DFT results

BEEF-vdW predicts that orthorhombic Hf-Zr-Ti-Sn compound Hf2ZrTi3Sn3 (Amm2) has a ΔHf of -0.33 eV atom⁻¹.

DFT-HSE06 gives Ti2GaC (R3m) (-2% uniaxial strain along [1-100]) an average volume per atom of 13.4 Å3/atom.

PBEsol+DMFT predicts that rhombohedral Y-Ru-Co compound Y2RuCo3 (R-3m) has a maximum long-time d-shell magnetic moment in the paramagnetic phase of 0.383 Bohr magnetons, a maximum equal-time d-shell moment of 1.514 Bohr magnetons and a mass enhancement factor of 1.566.

DFT-r2SCAN predicts that Cd2Zn4STe2Se3 (Cm) (-3% biaxial strain in the (001) plane, other dimensions held) has a mean in-plane stress (negative in compression) of -4.561 GPa.

EAM (force field) predicts that tetragonal Pt-Cu-Ni-Al compound Pt3CuNiAl3 (I4mm) ((100)-plane biaxial strain: +2%, cell clamped out of plane) has an E(ε) − E(0) of 11.24 meV atom⁻¹ and a mean in-plane stress (negative in compression) of 5.731 GPa.

OFR2 gives tetragonal Ti-Rh-Co-In compound TiRhCoIn (I-4m2) a net magnetic moment μ of 0.00 μB/atom.

HSEsol+SOC gives Ta2ZnC (R-3m) an average volume per atom of 14.0 Å3/atom.

DFT-r2SCAN gives monoclinic Ir-Ni-Fe-Ag compound IrNiFe2Ag3 (Cm) a mean distance between the Fe site and its first-shell neighbors of 2.708 angstrom.

rev-vdW-DF2 gives In4Ga2N5As (P3m1) an average volume per atom of 16.2 Å3/atom.

DFT-r2SCAN predicts that hexagonal potassium niobium vanadium sulfide K2NbVS4 (P-6m2) (remark: without LO-TO splitting) has an ω_max(Γ) of 420 1/cm.

rev-vdW-DF2 predicts that monoclinic Hf3SSe3Te2 (Cm) has an average volume per atom of 26.3 Å3/atom.

DFT-HSE06 gives orthorhombic ordered In0.25Ga0.25Al0.5Sb (P222) (remark: doubtful: it includes the strain energy of another functional's geometry) a ΔHf of 0.02 eV atom⁻¹.

DFT-r2SCAN gives HfMn2P2 (I4/mmm) a ΔHf of -0.69 eV atom⁻¹.

DFT (LDA) gives rhombohedral rhodium gallium germanide Rh4Ga3Ge (R3) (remark: doubtful: it includes the strain energy of another functional's geometry) a ΔHf of -0.62 eV atom⁻¹.

DFT-PBEsol gives Y2TiCoSi2 (P-4m2) an average volume per atom of 18.3 Å3/atom.

HSEsol predicts that orthorhombic Ta-W-Mo compound Ta5WMo6 (Immm) has a theoretical E_gap of 0.00 eV.

DFT-r2SCAN gives NiCu5 (Cmmm) (at 5 GPa) an incompressibility of 199 GPa.

N12-SX predicts that a sheet of PbFI (+2% uniaxial strain in its plane, at right angles to a shortest lattice vector, other dimensions held) has a theoretical Eg^dir of 3.635 eV, an E(ε) − E(0) of 1.085 meV atom⁻¹ and a uniaxial stress (tension positive) of 0.914 N/m.

PET-MAD-S 1.6 (machine-learned potential) gives TaNb3As2Bi2 (Cm) a lowest zone-center optical phonon frequency (negative if imaginary) of 83.52 1/cm.

MACE-MPA-0 (machine-learned potential) predicts that tetragonal Ru-Rh-Ni-Cu compound RuRhNi2Cu8 (I4/mmm) has an incompressibility of 154 GPa.

DFT-r2SCAN predicts that monoclinic Hg4CdMgSe2Te4 (C2) has an average volume per atom of 31.3 Å3/atom.

DFT-PBEsol predicts that rhombohedral Zn2SbTi3O8 (R-3m) has an incompressibility of 148 GPa.

GFN1-xTB (tight binding) gives monoclinic ZrSe3 (zirconium triselenide) (P21/m) (ε_[001] = +0.8%, uniaxial) (remark: doubtful: it relaxed to a cell whose proportions differ from the given one's by over 8%) a theoretical E_gap of 0.05 eV. As measured, unstrained ZrSe3 (ZrSe3 type, P21/m) has an optical gap of 1.25 eV.

r2SCAN-L predicts that tetragonal NdOI (P4/nmm) has a theoretical E_gap of 0.00 eV.